Simulation summary

GGA-PBEsol gives a single W adatom on W(110) with Cr in a quarter of its top layer (remark: the added element's arrangement is assumed) a distance to the nearest W atom (at the easiest hop's saddle) of 2.38 Å, a height above the clean surface's outermost atom (at the easiest hop's saddle) of 1.87 Å, a Bader charge (at the easiest hop's saddle) of -0.15 e and a magnitude of its Hirshfeld spin moment (at the easiest hop's saddle) of 0.00 μB.